transition-state theory on HSE06-D3(BJ)//r2SCAN+rVV10 predicts that the reaction O-H* + Hf(MeCp)2Me2 → O-Hf(MeCp)2Me* + CH4 (Hf(MeCp)2Me2 = dimethylbis(methylcyclopentadienyl)hafnium) at a full inhibitor layer of bis(dimethylamino)dimethylsilane (bound by SiMe2(NMe2)2 + H* → SiC4H12N* + C2H7N; 2.1 per nm²) on a-SiO2 with a surface OH coverage of 4.1 per nm² (1.45 nm² supercell, gas pressure 10 Pa) (remark: not checked against measurements; one patch of a glass that a learned potential made; the slab has a lower form; with estimated vibrations) has a Arrhenius activation energy of the reaction from the adsorbed state (250 °C) of 1.76 eV, a log10 of the rate constant of the reaction from the adsorbed state in s⁻¹ (250 °C) of -5.5, a log10 of the reverse rate constant in s⁻¹ (250 °C) of -6.1 and a log10 of the reaction probability per collision (250 °C) of -15.6.